Crystal, Symmetry, System, Method, Remark, Result
dititanium nitride, #136, "V_Ti–Br complex, Br next to 4 N and 5 Ti", r2SCAN, -, q_Bader(Br) -0.82 e; Br Bader volume 20.0 Å^3
TaN, P-6m2, "Br migration by the interstitial mechanism, at rest Br takes a site of N and pushes that atom out, at the highest saddle for diffusion in three dimensions, Br next to 5 N and 5 Ta, host N/Ta displaced off the lattice sites", r2SCAN, -, q_Bader(Br) -0.51 e; Br Bader volume 14.5 Å^3
clean C54-TiSi₂(001), -, "Br atom (in Br2Si; bonded to Si, and to Ti of the surface; one of 2 alike) of reacted SiBr4 (split into Br2Si (on Si and Ti) and 2 × Br (on Ti)), coverage 0.64 per nm²", r²SCAN on r²SCAN+rVV10 geometries, "the thin slab distorts; the surface is metastable, as it has a lower form; other products may be lower", "Bader charge on Br in the ground state -0.64 e; Bader charge of Br with the core hole (hole charge included) -0.05 e; number of electrons gained by the adsorbate on core-hole formation from Bader analysis, which overestimates the charge transfer 0.89"
pristine Mo(110), -, "Br atom (in Br4Ti; bonded to Ti, and to 3 Mo of the surface; one of 2 alike) of reacted TiBr4 (split into Br2Ti (on Mo) and 2 × Br (on Mo)), coverage 0.89 per nm²", r²SCAN on r²SCAN+rVV10 geometries, other products may be lower, "Bader charge on Br in the ground state -0.58 e; Bader charge of Br with the core hole (hole charge included) -0.10 e; number of electrons gained by the adsorbate on core-hole formation from Bader analysis, which overestimates the charge transfer 0.61"